Simulation summary

compound	space group	system	theory	result	experiment
orthorhombic GaCsSe<sub>2</sub>	Immm, no. 71	at 8 GPa	r2SCAN	median energy of the optical transitions 6.431 eV	-
tetragonal PtMn<sub>3</sub>	P-4m2, no. 115	-	PBEsol	formation energy -0.15 eV/atom	-
tetragonal MoGd<sub>2</sub>O<sub>6</sub>	I-42m, no. 121	-	PBEsol	volume 14.5 Å³/atom	-
cubic TiS<sub>2</sub>	Pa-3, no. 205	-	vdW-DF2	formation energy -1.20 eV/atom	TiS2 (hexagonal, P-3m1): formation enthalpy = -407.1 kJ/mol (298 K)